First-principles data

When CrB (Cmcm) is measured, the work function is 3.03 eV (298 K). At the r²SCAN level, the (0 1 0) surface of orthorhombic chromium monoboride shows an E_vac − E_F of 4.34 eV.
According to r²SCAN, the (10-11) surface of Bi2Ta3Hf3 (R32) has an E_vac − E_F of 3.55 eV.
At the r²SCAN level, the (1 1 -1) surface of Ni2Y5 (C2/c) (no spin) shows an E_vac − E_F of 3.01 eV.
At the GGA-PBEsol level, the (1 1 4) surface of AlCo5Si2 (Immm) shows an E_vac − E_F of 4.97 eV.
According to r²SCAN, the (1 1 0) surface of full-Heusler TiCo2Si has an E_vac − E_F of 4.37 eV.
At the GGA-PBEsol level, the (0 0 1) surface of CoLuC (P42/mmc) shows an E_vac − E_F of 2.38 eV.
At the r²SCAN level, the (11-20) surface of ZrMnBe2B2 (P-3m1) shows an E_vac − E_F of 4.45 eV.
According to GGA-PBEsol, the (1 1 2) surface of Tc2MoB2 (C2/m) has an E_vac − E_F of 4.98 eV.
At the r²SCAN+rVV10 level, the (0001) surface of Nb3TiTe6 (P6322) shows an E_vac − E_F of 3.34 eV.
At the r²SCAN level, the (01-12) surface of MnFe (R-3m) shows an E_vac − E_F of 4.47 eV.
According to r²SCAN, the (041) surface of Y3Rh2Sb3 (Cmcm) has an E_vac − E_F of 3.27 eV.
At the r²SCAN+rVV10 level, the (1 0 1) surface of HgCaGe (Pnma) shows an E_vac − E_F of 3.48 eV.